DFT results

Q: What does r2SCAN+rVV10 give for Ta4Rh4Ga2BiSb (space group I-4)?
A: The mean atomic volume is 18.6 A^3/atom.

Task: estimate the HSE result for VS₂ (vanadium disulfide) (space group #186) (remark: doubtful).
Answer: calculated band gap 0.41 eV

Task: estimate the HSE result for Hf₅Mo (space group #65).
Answer: mean atomic volume 21.4 A^3/atom

Q: What does r²SCAN give for ordered Sc₀.₂₅In₀.₅Al₀.₂₅N (space group #82) (remark: without LO-TO splitting)?
A: The top zone-centre optical mode is 664 1/cm.

Q: What does r2SCAN+D3(BJ) give for PtSeTe (space group #164) (ε_[1-100] = -1.5%, uniaxial)?
A: The density of states within about 0.2 eV of the Fermi energy is 0.352 states/eV per atom, the strain energy is 1.886 meV/atom and the uniaxial stress (tension positive) is -1.826 GPa.

Q: What does LAK give for Pt₇Au (space group #225) (remark: doubtful: it includes the strain energy of another functional's geometry)?
A: The formation energy from the elements is 0.07 eV per atom.

Q: What does TM give for LuNbS₄ (space group #88)?
A: The calculated band gap is 0.75 eV.

Q: What does WC give for BaSrZn₂SiAl (space group #156) (remark: doubtful: the average over energy may be far from the value at the Fermi level itself, and can even change the other way)?
A: The density of states within about 0.2 eV of the Fermi energy is 0.586 states/eV per atom.

Q: What does r2SCAN+D3(BJ) give for Hg₂PI₂ (space group #2)?
A: The orientationally averaged effective hole mass (harmonic average) is 1.112 m₀.

Q: What does LAK give for MnP-type PdSi (space group Pnma) (-2.4% uniaxial strain along [001])?
A: The density of states within about 0.2 eV of the Fermi energy is 0.259 states/eV per atom.

Task: estimate the rev-vdW-DF2 result for ordered GeS₀.₅Te₁.₅ (space group #8).
Answer: density of states within about 0.4 eV of the Fermi energy 0.394 states/eV per atom and maximum zone-centre phonon frequency ω_max of the modelled cell 341.8 1/cm

Q: What does HSE give for TiPd5Zn (space group P4/mmm)?
A: The formation energy from the elements is -0.60 eV per atom.